Simulation summary

Lu2O5Se2Ti2 [No. 139] was studied in r²SCAN, where its bulk modulus equals 64 GPa. Li3RbSb2Sc2Te2 [No. 160] was studied in r2SCAN+rVV10, where its bulk modulus equals 40 GPa.